DFT results

Compound	Case	Theory	Remark	Shift in electron barrier height (positive if the EWF increases) [eV]
an O vacancy in a stack of monoclinic HfO2(001) between TaN(001) electrodes	2.0 Å from the electrode's outer plane at interface 1, at a site bonded to 2 Hf + 1 Ta, 7.5×10¹³ per cm²	LAK	one site in one model; the defect moves or rebonds away from this site; only its sign was checked against measurements	0.06
interstitial H in a stack of monoclinic ZrO2(010) between TiN(001) electrodes with 5.5 more O per nm²	3.3 Å inside the electrode from interface 1, 9.2×10¹³ per cm²	hybrid DFT (HSE06)	one site in one model; only metastable here; only its sign was checked against measurements	0.01
Mg on Hf's site in a stack of monoclinic HfO2(010) between TiN(001) electrodes with 3.7 more O per nm²	3.2 Å from the electrode's outer plane at interface 1, in the monoclinic HfO2, at a site bonded to 6 O, 9.4×10¹³ per cm²	hybrid DFT (HSE06)	one site in one model; only its sign was checked against measurements	0.27
F_i in a supercell of m-HfO2(001) between Ti3AlC(001) electrode slabs	electrode side of interface 1, 4.1 Å from the interface, 7.5×10¹³ /cm²	LAK	one site in one model; only its sign was checked against measurements	-0.01